At the PBEsol level, MgCu4Sn [F-43m] shows a density of states within about 0.2 eV of the Fermi level of 0.149 states/eV per atom.
At the WC level, beta-PdCu (remark: doubtful: the average over energy may be far from the value at the Fermi level itself, and can even change the other way) shows a density of states within about 0.2 eV of the Fermi level of 1.030 states/eV per atom.
At the PBEsol level, SrHg$_{5}$P$_{4}$ [P$\bar{3}$m1, trigonal] shows a density of states within about 0.2 eV of the Fermi level of 0.242 states/eV per atom.
At the r²SCAN level, Ti$_{2}$MoNi [P4/mmm, tetragonal] shows a density of states within about 0.2 eV of the Fermi level of 0.887 states/eV per atom, a mean Fermi velocity of 3.153 10⁵ m/s, a shear modulus (Hill average) of 46.28 GPa, a Young's modulus (Hill average) of 127.3 GPa, an elastic constant C11 of 247.4 GPa and an elastic constant C12 of 166.1 GPa.
At the PBEsol+SOC level, FeAgO4 [I-4] shows a density of states within about 0.2 eV of the Fermi level of 0.555 states/eV per atom, a largest spin moment on one atom of 0.698 μB and a largest orbital moment on one atom, in size of 0.014 μB.
According to WC, elemental bismuth-I (biaxially strained by +2% in the (10$\bar{1}$0) plane) has a density of states within about 0.2 eV of the Fermi level of 0.138 states/eV per atom, an energy relative to the unstrained cell of 4.874 meV/atom and a mean in-plane stress, positive in tension of 1.060 GPa.
At the PBEsol level, VCu$_{3}$ [P6$_{3}$/mmc, hexagonal] (lattice fixed to that of VPd$_{3}$) shows a density of states within about 0.2 eV of the Fermi level of 1.031 states/eV per atom, a spin polarisation near the Fermi level of 37.28 %, a shear modulus (Hill average) of 33.45 GPa, a Young's modulus (Hill average) of 85.24 GPa, an elastic constant C11 of 117.2 GPa and an elastic constant C12 of 59.56 GPa.
At the r²SCAN level, ZrNbW [Imma, orthorhombic] shows a density of states within about 0.2 eV of the Fermi level of 1.051 states/eV per atom.